Calculated properties

compound; symmetry; case; theory; remark; result
aqueous Sn(OH)3-OSn(OH)3 + HF + H3O⁺ reaction (Sn–O cleavage, SnO2 cluster model); -; 3 additional explicit water molecules, 1 M preassociated etchant, incoming ligand binds to the metal first; ωB97M-V/SMD//B3LYP-D4; "this method missed its lab check; includes the metal's uptake of water; the metal may hold too few waters; forms with a further bridge, which can be much lower, were left out"; "Gibbs energy of the reactant complex relative to the separated reactants (25 °C) -97.1 kJ/mol; Gibbs energy of the first transition state relative to the separated reactants (Sn-F forms, 25 °C) -75.3 kJ/mol; Gibbs energy of the intermediate relative to the separated reactants (with the bond whole and a new group other than water on the metal, 25 °C) -147.0 kJ/mol; Gibbs energy of the second transition state relative to the separated reactants (Sn-O breaks, 25 °C) -100.2 kJ/mol; Gibbs energy of the product complex relative to the separated reactants (25 °C) -111.4 kJ/mol"
Σ21 (541)[-111] symmetric tilt grain boundary in CsCl-type RhAl; -; -; DFT-r2SCAN; not checked against measurements; "grain boundary energy 1.472 J/m²; excess volume per area 0.34 Å"
Mo; Im-3m; free-standing 2.37 nm thick (100) film, 15 atomic layers; PBEsol on rescaled r2SCAN geometries; not checked against measurements; "excess energy over the bulk crystal (0 K) 0.292 eV/atom; excess energy per nominal surface area (0 K) 3.58 J/m²"
fully strained Al0.25Ga0.75N on (0001) GaN; -; "Al atom (bonded to 1 H at 1.77 Å and 4 N at 1.92 to 2.00 Å; bonded to the added H; 4.2 Å into the Al0.25Ga0.75N from the interface at the Ga face (0001) of GaN) at interstitial H (charge -1; 4.8 Å into the Al0.25Ga0.75N from the interface at the Ga face (0001) of GaN) in a stack"; HSE06 ΔSCF; "atoms' shifts narrowly missed their lab check; one small model of the interface; the alloy is an ordered stand-in; the frozen core made Al's shifts 12% off in test molecules"; core-level Al 2p binding-energy shift (relative to the same atom without the defect) -0.63 eV
a-SiBCN containing 8 at.% H (Si28B24N54C8H10 cell); -; reaction B-N + H2O → B-OH + H-N of one molecule with one B-N bond, at one 1.44 Å bond picked for a low product, with the attacked B bonded to 2 N and 1 C, and the leaving N to 1 H and 2 B at angles of 104° and 114° to the bond; r2SCAN on r2SCAN+rVV10 geometries; "not checked against measurements; the glass is a bond-switching model; this glass's gap and easiest reactions may be those of defects"; energy of the molecule beside the bond before it reacts (relative to the free gas and the empty glass) 0.03 eV
α-Al2O3; R-3c; Cl on O's site next to a vacancy of O, charge 0, spin 1/2, about C1 symmetry, nucleus: O with 4 Al at 1.82 to 2.01 Å, 2.62 Å from the atom with the most spin; PBEsol on HSE06 geometries; -; "isotropic ¹⁷O hyperfine coupling a -67.6 MHz; axial ¹⁷O hyperfine coupling b (A∥ = a + 2b) -7.17 MHz; quadrupole coupling eQVzz/h of ¹⁷O 2.00 MHz; net spin on the atom (in its Voronoi cell) 0.057 electrons"
Al at the coincidence interface of Cu(111) with C-terminated 3C-SiC(-1-1-1); -; one solute atom per 0.72 nm², matched at 13:9 surface cells, rotated by 13.9°, SiC strained by -1.4% and -1.4%; DFT-r2SCAN; "not checked against measurements; an idealized interface, with no sites tried inside the SiC; includes a transfer of charge that parted faces wouldn't have"; free-surface segregation energy from a substitutional site in bulk Cu (negative if bound) (solute on the SiC fracture surface) -1.66 eV
TiO2 in the rutile structure with Hf occupying 1 of the Ti sites in 8 formula units; -; (101) layer strained to match IrO2 in plane, space group P-1, indexed on the ideal rutile cell, single domain, fixed lattice vectors, 0 K; DFT (LDA); "the same calculation in r2SCAN+rVV10 missed its lab check; a very soft mode makes the permittivity uncertain normal to the film; for one orientation of the dopants; undoped rutile TiO2 comes out much too soft"; "mean static permittivity 230; static permittivity normal to the film 341; static permittivity along a 286; static permittivity along b 171; static permittivity along c 232"
Ru; P63/mmc; triangular 6-atom Ru islands on the (0001) surface, unreconstructed, one layer high on the crystal's own sites, 6×6 cell, one bounded by A steps (square microfacets) and one by B steps (triangular microfacets); r2SCAN+rVV10 on rescaled PBEsol geometries; "not checked against measurements; includes the corners and the periodic images"; "energy of the A-step island minus the B-step island's 876 meV; energy of the A-step island minus the B-step island's (per atomic spacing of perimeter) 84.3 meV"
gaseous Ru(CO)4(PF3); -; name: tetracarbonyl(trifluorophosphine)ruthenium; ωB97X-D3(BJ); -; zero-point energy 1.209 eV
gas-phase reaction MoOF4 + Si(OCH3)(OSiH3)3 → MoO(OSi(OSiH3)3)F3 + CH3F; -; "second reactant: a molecular model of a methoxy group; surface modeled: silica"; ωB97X-D3(BJ); the new group bends back onto the metal, which a surface may not allow; "Mo-O distance (new bond in the first product) 1.84 Å; Mo-O Mayer bond order (new bond in the first product) 0.98; Hirshfeld charge on the Mo in the first product 1.07 e"
hydroxylated monoclinic ZrO2(-111), with 4.5 bridging OH per nm²; -; "bis(ethylcyclopentadienyl)ruthenium adsorbed on a full inhibitor layer of butanethiol (bound by BuSH + OH* → C4H9S* + H2O; 3.0 per nm²), 1.33 nm² cell, gas at 10 Pa"; transition-state theory on rev-vdW-DF2//r2SCAN+rVV10; "not checked against measurements; with estimated vibrations"; log10 of the equilibrium fractional coverage by the intact molecule, ignoring reactions (250 °C) -8.0
Al(N(CH3)2)2Cl on Al/Ni-terminated NiAl(110); -; -; detailed balance with unit sticking on rev-vdW-DF2; this method missed its lab check on binding energies; "log10 of the desorption rate constant in s⁻¹ (200 °C) -7.7; log10 of the desorption rate constant in s⁻¹ (300 °C) -3.0; log10 of the desorption rate constant in s⁻¹ (400 °C) 0.4"
gas-phase dissociative electron attachment e⁻ + ZnMeBr → ZnMe⁻ + Br; -; -; CCSD(T)//ωB97X-D3(BJ); not checked against measurements; thermochemical threshold energy at 0 K 3.33 eV
Nb single atom + V_S(top) in free-standing 1H-NbS2 monolayer; -; relaxed adsorption geometry, approach from above, periodic sheet of 47 atoms; rev-vdW-DF2; -; work function (on the atom's side) 5.61 eV
cluster of 6 Pd atoms on graphene; -; most stable configuration found, no reaction with the surface; rev-vdW-DF2; the same calculation in r2SCAN+rVV10 missed its lab check; "binding energy per atom against isolated adatoms (positive if bound) 0.98 eV; energy to detach one atom as an isolated adatom 1.56 eV; energy per atom relative to the bulk metal 1.73 eV; binding energy per atom against free atoms (positive if bound) 2.29 eV; energy to split into adsorbed clusters of 4 and 2 atoms 2.36 eV; energy to split into adsorbed clusters of 3 and 3 atoms 3.15 eV"
gaseous Hf(EtCp)(NMe2)2⁻; -; singlet, anion of: bis(dimethylamido)(ethylcyclopentadienyl)hafnium; B2GP-PLYP-D3(BJ)//ωB97X-D3(BJ); more diffuse functions might bind the anion more; electronic energy of the triplet relative to the singlet 0.57 eV
iPrOH adsorbed on Ge(100)-(2×1), with one Cl on each dimer atom; -; molecularly adsorbed at 0.78 per nm²; r2SCAN+rVV10; -; "deformation energy of the surface 0.21 eV; deformation energy of the adsorbate 0.02 eV; interaction energy of the deformed adsorbate and surface -0.64 eV; nonlocal dispersion term of the adsorption energy -0.30 eV"
gaseous Zr(nPr)Cl3; -; -; PBE0-D3(BJ); -; "Zr-C distance (centre to ligand) 2.159 Å; shortest Zr-Cl distance (centre to ligand) 2.332 Å; longest Zr-Cl distance (centre to ligand) 2.344 Å; intrinsic atomic orbital charge on the central Zr 1.28 e; Bader charge on the central Zr 2.29 e"
zinc-blende ZnSe; -; Zr-on-Zn substitution (ZrZn); r2SCAN with HSE06 band edges; -; "zero phonon line (hole capture at charge +1) 1.35 eV; relaxation energy (hole capture at charge +1) 0.32 eV; mean phonon energy (hole capture at charge +1) 25 meV; lower bound on the Huang Rhys factor (hole capture at charge +1) 12.8; classical barrier to nonradiative capture (hole capture at charge +1) 0.85 eV; emission width at 300 K (hole capture at charge +1) 0.31 eV"
hydrogen-covered Si0.25Ge0.75 (001) surface with 2×1 periodicity, apart from the reaction site, with in-plane lattice constrained to silicon (ε = −3.0%); -; reaction Si2H6(g) → SiH3* + SiH3* (dissociative adsorption) at the two atoms of one dimer (bare Si and bare Si), surface cell area 2.36 nm²; RPBE//r2SCAN+rVV10; "not checked against measurements; one random arrangement of the alloy"; "adsorption energy before reaction (negative if bound) 0.29 eV; reaction energy (from the separated reactants to the product) -1.76 eV"
gaseous CH3CHFCH3⁺; -; doublet, cation of: 2-fluoropropane; ωB97X-D3(BJ); -; zero-point energy 2.502 eV
amorphous Si3N4 with 4.3 NH2 and 4.3 NH per nm²; -; "reaction [C5H8O2]H* + RuO4 → [C5H8O2]ORuO2(OH)* at a full inhibitor layer of pivalic acid (bound by tBuCOOH + NH2* → C5H9O2* + NH3; 3.4 per nm²), 1.16 nm² cell, gas at 10 Pa"; transition-state theory on optB88-vdW//r2SCAN+rVV10; "not checked against measurements; an unconfirmed saddle; its edge-sharing tetrahedra may be unusually reactive; one patch of a glass that a learned potential made; the slab has a lower form; with estimated vibrations"; "log10 of the reverse rate constant in s⁻¹ (250 °C) -3.4; log10 of the reaction probability per collision (250 °C) -11.8"
gas-phase reaction Al(CH3CH(CH3)O)(CH3)2 + Si(NH2)(OSiH3)3 → Al(CH3)2(NH2) + Si(OSiH3)3(OCH(CH3)2); -; "second reactant: a molecular model of an amino group on oxide; surface modeled: silicon oxynitride"; transition-state theory with Eckart tunneling on ωB97M-V//ωB97X-D3(BJ); "not checked against measurements; overstated, as the saddle lies below the reactants"; "log10 of the reaction probability per collision (100 °C, high-pressure limit) -0.6; log10 of the reaction probability per collision (200 °C, high-pressure limit) -0.8; log10 of the reaction probability per collision (300 °C, high-pressure limit) -1.5; log10 of the reaction probability per collision (400 °C, high-pressure limit) -2.6"
Σ5 (430)/(100)[001] asymmetric tilt grain boundary in diamond-cubic Si; -; -; DFT-r2SCAN; from thin grains and few k-points, so it can be tenths of an eV off; "highest occupied level relative to the bulk valence band maximum -0.08 eV; lowest empty level relative to the bulk conduction band minimum 0.07 eV"
Ge dangling bond back-bonded to two Ge and one O near the Al2O3/Ge(001) interface; -; 0.3 Å into the Ge from interface 2, the lower (001) face of Ge against Al2O3, total charge 0, reaction: Ge• + H2 → Ge-H + H; r2SCAN+rVV10; "one path at one site in one model; the released atom ends up bonded, not free; an end point may not be fully relaxed; more than one step, with one saddle converged; not checked against measurements"; energy of the transition state relative to the neutral dangling bond alone and H2 in the gas 1.12 eV
reaction CNH2* → CNH* + H* on Si-terminated ZrSi2(021) (axes c < a < b); -; -; rev-vdW-DF2; not checked against measurements; reaction energy (each species adsorbed separately) -0.27 eV
a single Cu adatom on monolayer MoS2; -; -; transition-state theory on r2SCAN+rVV10; this method missed its lab check on barriers; "rate per path of hopping in the easiest direction (25 °C) 1.5e+07 s⁻¹; rate per path of hopping in the easiest direction (100 °C) 1.9e+08 s⁻¹; rate per path of hopping in the easiest direction (250 °C) 3.4e+09 s⁻¹; rate per path of hopping in the easiest direction (400 °C) 1.7e+10 s⁻¹"
single gas-phase pair of neutral As and Lu atoms; -; most stable electronic state found; scalar-relativistic r2SCAN; -; "energy of the next electron configuration found above the lowest (1.1 Å apart) 0.94 eV; energy of the next electron configuration found above the lowest (1.2 Å apart) 0.34 eV; energy of the next electron configuration found above the lowest (1.3 Å apart) 0.14 eV; energy of the next electron configuration found above the lowest (1.4 Å apart) 0.53 eV; energy of the next electron configuration found above the lowest (1.5 Å apart) 0.40 eV; energy of the next electron configuration found above the lowest (1.6 Å apart) 0.30 eV"
a regular Zn-O bond near the interface of amorphous SiO2 on amorphous InGaZnO4; -; 0.6 Å into the amorphous SiO2 from interface 1, total charge 0, reaction: Zn-O + H2O → Zn-OH + H-O; r2SCAN + transition-state theory with a kT/h prefactor; "one path at one site in one model; the bonds that change differ from those named; not checked against measurements"; "log10 of the zero-point-corrected forward rate per second (at 125 °C) -11.4; log10 of the zero-point-corrected forward rate per second (at 400 °C) -1.3; log10 of the zero-point-corrected reverse rate per second (at 125 °C) 10.2; log10 of the zero-point-corrected reverse rate per second (at 400 °C) 11.5"
non-crystalline Ta2O5; -; reaction Ta-O + H2O → Ta-OH + H-O of one molecule with one Ta-O bond, for one 1.92 Å Ta–O bond selected for low product energy, attacked Ta coordinated by 6 O, leaving O by 2 Ta, Ta–O–Ta angle 143°; r2SCAN+rVV10; "not checked against measurements; a learned potential made the glass; other bonds change too; the search is unsure in glasses with a metal"; energy of the molecule beside the bond before it reacts (relative to the free gas and the empty glass) -0.95 eV
gas-phase oxidative addition of H2O to W(CO)5 to form WH(OH)(CO)5; -; -; ωB97M-V//ωB97X-D3(BJ); -; "Eckart tunneling factor at the highest transition state (100 °C) 2.9; Eckart tunneling factor at the highest transition state (200 °C) 1.9; Eckart tunneling factor at the highest transition state (300 °C) 1.5; Eckart tunneling factor at the highest transition state (400 °C) 1.3"